DFT results

intermetallic MnPt12Ga3 [#123] by r²SCAN → ΔE_f -0.47 eV per atom
Cs6H2BrF3 [C2/m] by r2SCAN+rVV10 → average electron effective mass 0.85 m_e